compound & symmetry & method & result \\
\hline
Cu$_2$MgSiTeSe$_3$ & Cm & DD-RSH-CAM with spin-orbit coupling & calculated bandgap 2.2 eV \\
ordered Cd$_{0.8}$Zn$_{0.2}$Te & I$\bar{4}$ & r²SCAN+rVV10 & magnetic moment 0.0 Bohr magnetons per atom \\